DFT results

- irarsite (IrAsS) (#198), (100) facet: r2SCAN+rVV10 IP 5.2 eV
- KTa7V2C9 (P4/mmm): r2SCAN crystallographic density D$_x$ 11.01 g cm⁻³, E$_{coh}$ 7.56 eV/atom, total density of states (TDOS) at E$_F$ 0.323 per eV per atom
- V3Re4N5 (P-6m2), (0001) surface: PBEsol γ$_{surf}$ 1.5 J/m²
- PbO (I41/a), (101) surface: RPBE (remark: relaxed again to a c axis 10% longer than its try's) adsorption energy of atomic hydrogen at the GGA-RPBE level -0.18 eV
- tetragonal KTi2OTe2 (No. 123): r2SCAN+rVV10 V/N 23 A^3/atom
- LiSrLa$_3$ZnSb$_2$O$_{12}$ (#4), (011) facet: r2SCAN (remark: may be polar) γ$_{surf}$ 1.4 J/m²
- Li2Hf3N4 (Immm): r2SCAN K$_0$ 184 GPa
- U$_3$ScSb$_5$ (#193), H in an interstitial position: r2SCAN+rVV10 binding energy of a single interstitial H atom -0.45 eV, ΔV on adding one H atom 3.5 Å³, H-induced change in net cell magnetic moment (one atom added) -0.23 Bohr magnetons